TlKPo in F-43m | DFT-PBE | net moment: 0.00 μB/atom